According to r2SCAN meta-GGA, Mn2Co4B3 (space group #51) has a shear modulus of 140 GPa and a Young's modulus (Y) of 349 GPa.

According to r2SCAN meta-GGA, LaTi4Pd2 (space group #129) has a cell volume per atom of 19.4 Å³/atom.

At the r2SCAN+U level, Co9Au6O20 (space group #166) shows an E_form of -0.78 eV per atom.

According to r2SCAN+rVV10, Mn4SiTe2 (space group #139) has a D_calc of 5.18 g/cm³, a decomposition energy (negative if stable) of 119 meV atom⁻¹ and a cohesive energy of 3.75 eV per atom.

At the r2SCAN meta-GGA level, CrPt2 (space group #139) shows a highest magnetic moment on any atom of 2.82 μ_B, a saturation magnetisation μ_0M_s of 0.00 T, a magnitude of the spin polarization at the Fermi level of 0.00 % and an energetic preference for ferromagnetism over the lowest-lying alternative ordering of -381.9 meV per magnetic atom.

At the r2SCAN meta-GGA level, VCoB4 (space group #166) shows a B_0 of 293 GPa.

At the r2SCAN meta-GGA level, BaTi2PdAs4 (space group #194) shows an E_form of -0.68 eV per atom.

At the r2SCAN meta-GGA level, ScAgSn (space group #216) shows a D_calc of 6.63 g/cm³, a decomposition energy (negative if stable) of 21 meV atom⁻¹, a cohesive energy of 3.86 eV per atom and a Fermi-level density of states of 0.12 per eV per atom.

At the r2SCAN meta-GGA level, Gd2Zn2O5 (space group #166) shows a theoretical minimum direct energy gap of 1.80 eV.

At the r2SCAN+rVV10 level, Bi4Fe2O9 (space group #5) shows a theoretical minimum direct energy gap of 1.33 eV.

At the r2SCAN+U level, Cu2ZnO3 (space group #119) shows a shear modulus of 26 GPa and a Young's modulus (Y) of 74 GPa.

At the r2SCAN+rVV10 level, Sn3SbAs (space group #164) shows a cell volume per atom of 31.9 Å³/atom.